Simulation summary

When MgZnSiAl2 [I4mm, no. 107] is calculated with PBEsol (remark: doubtful), the refractive index at 193 nm is 0.296.